compound	symmetry	system	method	remark	result
beta-Si3N4	No. 176	C_Si center, relaxed off-site C configuration, -2 charge state	PBEsol	-	on-site IFC of C (softest axis) 19.5 eV/Å²; intermediate principal on-site spring constant k_mid of carbon 25.8 eV/Å²; C self-force constant along the stiffest principal axis 31.5 eV/Å²
sapphire (Al2O3)	-	C_O center, q = +4, C displaced from the lattice site on relaxation, similar to a vacancy–interstitial complex	HSE06	-	on-site IFC of C (softest axis) 11.2 eV/Å²; intermediate principal on-site spring constant k_mid of carbon 44.0 eV/Å²; C self-force constant along the stiffest principal axis 47.4 eV/Å²
MgO	-	C_O center, defect charge of -2	HSE06	-	C self-force constant (same in all directions) 23.1 eV/Å²
GaP	-	C_Ga center, defect charge of +1	r²SCAN	-	C self-force constant (same in all directions) 12.1 eV/Å²
wurtzite BeO	-	C_Be center, q = -4, C displaced from the lattice site on relaxation, similar to a vacancy–interstitial complex	PBEsol	-	on-site IFC of C (softest axis) 18.0 eV/Å²; intermediate principal on-site spring constant k_mid of carbon 30.9 eV/Å²; C self-force constant along the stiffest principal axis 46.2 eV/Å²
monoclinic HfO2	No. 14	C_Hf center, charge-neutral defect, C relaxed from the lattice site to an interstitial-like position next to a vacancy	PBEsol	-	on-site IFC of C (softest axis) 21.5 eV/Å²; intermediate principal on-site spring constant k_mid of carbon 61.2 eV/Å²; C self-force constant along the stiffest principal axis 75.9 eV/Å²
zinc-blende AlP	F-43m	C on P's site, charge -1	r²SCAN	-	C self-force constant (same in all directions) 16.0 eV/Å²
Si	-	C_Si center, charge state q = 0	r²SCAN	-	C self-force constant (same in all directions) 13.5 eV/Å²
AlN	-	C_N center, neutral charge state with 1 unpaired electron	PBEsol	from a small supercell, whose images affect the defect strongly; rough, as a distortion around the defect is nearly unstable; the force constants are rough; sensitive to a small gap between the defect's levels	on-site IFC of C (softest axis) 13.4 eV/Å²; intermediate principal on-site spring constant k_mid of carbon 18.1 eV/Å²; C self-force constant along the stiffest principal axis 22.6 eV/Å²
cubic BAs	-	C_B center, neutral charge state with 1 unpaired electron	r²SCAN	rough, as its electronic state depends on the k-points; sensitive to a small gap between the defect's levels	on-site IFC of C (softest axis) 12.8 eV/Å²; intermediate principal on-site spring constant k_mid of carbon 12.8 eV/Å²; C self-force constant along the stiffest principal axis 15.0 eV/Å²
zinc-blende BP	-	C_B center, defect charge of +1	HSE06	-	C self-force constant (same in all directions) 20.9 eV/Å²